We ran B3LYP-D4/C-PCM on the second transition state in the aqueous cleavage of the Si-Si bond of Si(SiH3)3-SiH3 (a cluster model of silicon) by acid hydrolysis with H3O⁺ (3 further explicit waters, etchant at 1 mol/L, dissociative path; at this point: Si-O forms and H transfer) and found that its Si-Si bond distance (bond to the leaving group) is 3.107 Å, its imaginary frequency magnitude is 124 cm⁻¹, its length of the forming Si–O bond is 2.421 Å and its angle of the bond being formed to the leaving-group bond is 67 deg. We ran B3LYP-D4/C-PCM on the second intermediate of Si-Si bond cleavage by HF2⁻ in water, computed on the Si(SiH3)(OH)2-SiH3 cluster model of silicon (6 further explicit waters, etchant at 1 mol/L, associative path; at this point: with the bond broken and a new group on the center) and found that its Si-Si bond distance (bond to the leaving group) is 4.153 Å, its new Si–F bond length is 1.628 Å and its ∠(new ligand–central atom–leaving group) is 127 deg. We ran B3LYP-D4/C-PCM on the intermediate in the aqueous cleavage of the Si-Si bond of Si(SiH3)F2-SiH3 (a cluster model of silicon) by HF2⁻ (no further explicit waters, etchant at 1 mol/L, associative path; at this point: adduct) and found that its Si-Si bond distance (bond to the leaving group) is 2.351 Å. When the second intermediate in the aqueous oxidation of the Si-Si bond of SiF3-SiH2SiH3 (a cluster model of silicon) by HO2⁻ (3 further explicit waters, etchant at 1 mol/L, multistep oxidation; at this point: adduct) is calculated with B3LYP-D4/C-PCM, the Si-Si bond distance (bond to the leaving group) is 2.392 Å. We ran B3LYP-D4/C-PCM on the second intermediate in the aqueous cleavage of the Si-Si bond of Si(SiH3)3-SiH3 (a cluster model of silicon) by water (helped by H3PO4) (3 further explicit waters, etchant at 1 mol/L, associative path; at this point: with the bond broken and a new group on the center) and found that its Si-Si bond distance (bond to the leaving group) is 4.214 Å, its new Si–O bond length is 1.694 Å and its ∠(new ligand–central atom–leaving group) is 43 deg. When the third transition state (TS3) in the aqueous cleavage of the Si-Si bond of SiF3-SiH(SiH3)2, a cluster model of silicon, by OH⁻ (3 further explicit waters, etchant at 1 mol/L, associative path; at this point: H transfer) is calculated with B3LYP-D4/C-PCM, the Si-Si bond distance (bond to the leaving group) is 4.478 Å and the imaginary frequency magnitude is 437 cm⁻¹. When the third transition state in the aqueous cleavage of the Si-Si bond of Si(OH)-Si at a corner of a ten-atom cage cut from silicon and capped with H, as on a (111) face (a cluster model of silicon) by HF2⁻ with NH4⁺ (3 further explicit waters, etchant at 1 mol/L, its parts already together, associative path; at this point: 2 H transfers) is calculated with B3LYP-D4/C-PCM, the Si-Si bond distance (bond to the leaving group) is 4.102 Å and the imaginary frequency magnitude is 615 cm⁻¹. When the second intermediate in the aqueous cleavage of the Si-Si bond of Si(OH)3-Si(SiH3)3 (a cluster model of silicon) by HF2⁻ (3 further explicit waters, etchant at 1 mol/L, associative path; at this point: with the bond broken and a new group on the center) is calculated with B3LYP-D4/C-PCM, the Si-Si bond distance (bond to the leaving group) is 4.102 Å, the new Si–F bond length is 1.612 Å and the ∠(new ligand–central atom–leaving group) is 90 deg. We ran B3LYP-D4/C-PCM on the intermediate in the aqueous oxidation of the Si-Si bond of Si(SiH3)(SnH3)(OH)-SiH3 (a cluster model of SiGeSn) by H2O2 (3 further explicit waters, etchant at 1 mol/L, multistep oxidation; at this point: adduct) and found that its Si-Si bond distance (bond to the leaving group) is 2.337 Å. When the third transition state in the aqueous oxidation of the Si-Si bond of Si(OH)3-Si(SiH3)3 (a cluster model of silicon) by peracetic acid (3 further explicit waters, etchant at 1 mol/L, multistep oxidation; at this point: Si-O forms, Si-Si breaks, O-O breaks and H transfer) is calculated with B3LYP-D4/C-PCM, the Si-Si bond distance (bond to the leaving group) is 2.428 Å and the imaginary frequency magnitude is 421 cm⁻¹. When the first transition state in the aqueous cleavage of the Si-Si bond of SiF3-SiH2CH3 (a cluster model of carbon-doped silicon) by OH⁻ (3 further explicit waters, etchant at 1 mol/L, associative path; at this point: Si-O forms and 2 H transfers) is calculated with B3LYP-D4/C-PCM, the Si-Si bond distance (bond to the leaving group) is 2.332 Å, the imaginary frequency magnitude is 734 cm⁻¹, the length of the forming Si–O bond is 2.423 Å and the angle of the bond being formed to the leaving-group bond is 80 deg. We ran B3LYP-D4/C-PCM on the second intermediate in the aqueous cleavage of the Si-Si bond of SiH(OH)-SiH2 in the ring SiH(OH)(SiH2)5 (a cluster model of amorphous silicon) by HF (3 further explicit waters, etchant at 1 mol/L, associative path; at this point: with the bond broken and a new group on the center) and found that its Si-Si bond distance (bond to the leaving group) is 4.215 Å, its new Si–F bond length is 1.635 Å and its ∠(new ligand–central atom–leaving group) is 104 deg. When the intermediate in the aqueous cleavage of the Si-Si bond of SiF3-Si(SiH3)2GeH3 (a cluster model of SiGe) by water (3 further explicit waters, in pure water, associative path; at this point: adduct) is calculated with B3LYP-D4/C-PCM, the Si-Si bond distance (bond to the leaving group) is 2.347 Å, the new Si–O bond length is 1.694 Å and the ∠(new ligand–central atom–leaving group) is 123 deg. We ran B3LYP-D4/C-PCM on Si(OH)3-SiH(SiH3)2(aq) (reactant state, dash marks the bond to be attacked) and found that its Si-Si bond distance (bond to the leaving group) is 2.336 Å. We ran B3LYP-D4/C-PCM on the second transition state in the aqueous cleavage of the Si-Si bond of Si(OH)3-SiH2BH3⁻ (a cluster model of boron-doped silicon) by OH⁻ (3 further explicit waters, etchant at 1 mol/L, associative path; at this point: Si-Si breaks and H transfer) (remark: continuum solvation is poor at so high a charge) and found that its Si-Si bond distance (bond to the leaving group) is 3.071 Å and its imaginary frequency magnitude is 189 cm⁻¹. When the first intermediate in the aqueous cleavage of the Si-Si bond of SiH(NH2)2-SiH3 (a cluster model of silicon-rich nitride) by F⁻ (3 further explicit waters, etchant at 1 mol/L, associative path; at this point: adduct) is calculated with B3LYP-D4/C-PCM, the Si-Si bond distance (bond to the leaving group) is 2.364 Å, the new Si–F bond length is 1.827 Å and the ∠(new ligand–central atom–leaving group) is 91 deg.